Calculated properties

compound	symmetry	functional	result
YPt₂Ga	P6₃/mmc	r²SCAN	electrons per atom (filled shells, Ga 4p) 2.2; band centre from the Fermi level (filled shells, Ga 4p) -3.71 eV
CaMg₃Cu₈	R3m	r²SCAN	electrons per atom (filled shells, Cu 3d) 9.8; band centre from the Fermi level (filled shells, Cu 3d) -3.17 eV
TaNb₄V	P-3m1	r²SCAN	electrons per atom (filled shells, Ta 5d) 3.9; band centre from the Fermi level (filled shells, Ta 5d) -1.78 eV; electrons per atom (filled shells, Nb 4d) 4.3; band centre from the Fermi level (filled shells, Nb 4d) -1.75 eV; electrons per atom (filled shells, V 3d) 3.7; band centre from the Fermi level (filled shells, V 3d) -1.48 eV
CsK₂CdBr₅	I4/mcm	r2SCAN+rVV10	electrons per atom (filled shells, Cs 5p) 6.0; band centre from the valence band top (filled shells, Cs 5p) -6.88 eV; electrons per atom (filled shells, K 3p) 6.0; band centre from the valence band top (filled shells, K 3p) -12.44 eV; electrons per atom (filled shells, Cd 4d) 10; band centre from the valence band top (filled shells, Cd 4d) -7.74 eV
Ca2CuBe2P3	P63/mmc	r²SCAN	electrons per atom (filled shells, Cu 3d) 9.8; band centre from the Fermi level (filled shells, Cu 3d) -4.09 eV; electrons per atom (filled shells, P 3p) 4.3; band centre from the Fermi level (filled shells, P 3p) -3.92 eV
Rb₂KNpO₅	Immm	r²SCAN	electrons per atom (filled shells, Np 5f) 3.5; band centre from the valence band top (filled shells, Np 5f) -2.03 eV; electrons per atom (filled shells, O 2p) 4.7; band centre from the valence band top (filled shells, O 2p) -2.00 eV
AlNSeBr₃	P2₁/c	r2SCAN+rVV10	electrons per atom (filled shells, Br 4p) 5.4; band centre from the valence band top (filled shells, Br 4p) -1.37 eV
Rb₄AgPu₃O₁₂	I4/m	r2SCAN+U	electrons per atom (filled shells, Rb 4p) 5.9; band centre from the valence band top (filled shells, Rb 4p) -9.17 eV; electrons per atom (filled shells, Ag 4d) 9.8; band centre from the valence band top (filled shells, Ag 4d) -1.81 eV; electrons per atom (filled shells, Pu 6d) 1.7; band centre from the valence band top (filled shells, Pu 6d) -3.48 eV
Sr₃Pd₄Ga₄	I-43m	r²SCAN	electrons per atom (filled shells, Pd 4d) 9.3; band centre from the Fermi level (filled shells, Pd 4d) -3.39 eV; electrons per atom (filled shells, Ga 4s) 1.4; band centre from the Fermi level (filled shells, Ga 4s) -6.33 eV; electrons per atom (filled shells, Ga 4p) 2.4; band centre from the Fermi level (filled shells, Ga 4p) -2.29 eV
EuRu2P2	I4/mmm	r²SCAN	electrons per atom (filled shells, Eu 5d) 1.6; electrons per atom (filled shells, Eu 4f) 6.8; band centre from the Fermi level (filled shells, Eu 4f) -0.46 eV; electrons per atom (filled shells, Ru 4d) 7.4; band centre from the Fermi level (filled shells, Ru 4d) -3.15 eV; electrons per atom (filled shells, P 3p) 3.3
TlZnRhF₆	Imma	r²SCAN	electrons per atom (filled shells, Rh 4d) 7.1; band centre from the valence band top (filled shells, Rh 4d) -1.94 eV; electrons per atom (filled shells, F 2p) 5.6; band centre from the valence band top (filled shells, F 2p) -4.41 eV
Fe₂MnGa	Immm	r²SCAN	electrons per atom (filled shells, Ga 4p) 2.8; band centre from the Fermi level (filled shells, Ga 4p) -3.66 eV
NaIO₂F₂	Cmcm	r²SCAN	electrons per atom (filled shells, I 5p) 2.2; band centre from the valence band top (filled shells, I 5p) -4.72 eV; electrons per atom (filled shells, O 2p) 4.9; band centre from the valence band top (filled shells, O 2p) -1.58 eV; electrons per atom (filled shells, F 2p) 5.6; band centre from the valence band top (filled shells, F 2p) -3.11 eV
LaZnGa₃	I4mm	r²SCAN	electrons per atom (filled shells, Ga 4s) 1.1; band centre from the Fermi level (filled shells, Ga 4s) -6.65 eV; electrons per atom (filled shells, Ga 4p) 2.3; band centre from the Fermi level (filled shells, Ga 4p) -3.43 eV
Ga₂AlSb₃	I-4m2	r2SCAN+rVV10	electrons per atom (filled shells, Ga 4s) 1.1; band centre from the valence band top (filled shells, Ga 4s) -6.92 eV; electrons per atom (filled shells, Ga 4p) 2.0; electrons per atom (filled shells, Al 3p) 1.9; electrons per atom (filled shells, Sb 5s) 1.4; band centre from the valence band top (filled shells, Sb 5s) -9.62 eV
Ni2AgGa2	P4/mbm	r²SCAN	electrons per atom (filled shells, Ga 4p) 2.5; band centre from the Fermi level (filled shells, Ga 4p) -4.13 eV